When substitutional Cd on the Ti site in cubic SrTiO3 is calculated with DD-RSH-CAM, the distance between Cd and its nearest neighbor O in the +1 charge state is 2.10 Å, the Cd dopant offset from the lattice site at q = +1 is 0.10 Å, the distance between Cd and its nearest neighbor O in the 0 charge state is 2.13 Å, the Cd dopant offset from the lattice site at q = 0 is 0.09 Å, the distance between Cd and its nearest neighbor O in the -2 charge state is 2.15 Å and the Cd dopant offset from the lattice site at q = -2 is 0.00 Å. We ran HSE06 on substitutional Cd on the Pb site in Pb2ZrTiO6 (R3m, no. 160) (3a site, CN = 9 (O), d_avg = 2.77 Å) (remark: this charge state isn't settled) and found that its distance between Cd and its nearest neighbor O in the +4 charge state is 2.26 Å, its Cd dopant offset from the lattice site at q = +4 is 0.47 Å, its distance between Cd and its nearest neighbor O in the +3 charge state is 2.27 Å, its Cd dopant offset from the lattice site at q = +3 is 0.55 Å, its distance between Cd and its nearest neighbor O in the +2 charge state is 2.25 Å and its Cd dopant offset from the lattice site at q = +2 is 0.42 Å.